With DFT-LDA, we obtain for orthorhombic Au10TaV (space group Imm2) (remark: not the ground state) a net magnetization of 0.08 μ_B/atom. With hybrid DFT (HSE06), we obtain for orthorhombic ordered Sn0.6Si0.4 (space group Imm2) a lowest Γ-point phonon frequency excluding acoustic modes (imaginary reported as negative) of 41.15 cm^-1. With MACE-MPA-0 (machine-learned potential), we obtain for tetragonal GaNaO4Pb (space group I-4) a C44 of 24.05 GPa, an isotropic Poisson ratio (VRH) of 0.320, a longitudinal sound velocity vl (polycrystalline) of 3.726 km s⁻¹, a vt (polycrystal) of 1.916 km s⁻¹ and a Debye temperature (elastic) of 245.5 K. With DFT (PBEsol), we obtain for LiCa2PSe (space group P4/mmm) an average volume per atom of 25.5 Å³ per atom. With PET-MAD-S 1.6 (machine-learned potential), we obtain for WAl5 (space group R32) (+1.2% uniaxial strain along [1-100]) an average volume per atom of 15.2 Å³ per atom. Calculations on orthorhombic AsCaNa3Sb2Sr2 (space group Amm2) with DFT (PBEsol) yield an average volume per atom of 28.6 Å³ per atom. Calculations on HfSSe (space group P3m1) (+2% biaxial strain in the (0001) plane) with r²SCAN+D3(BJ) yield a strain perpendicular to the (0001) plane of -0.916 %. With DFT (PBEsol), we obtain for Hf3ZrN2 (space group Amm2) (on the lattice of ZrTi3N2) a lowest Γ-point phonon frequency excluding acoustic modes (imaginary reported as negative) of -43.08 cm^-1.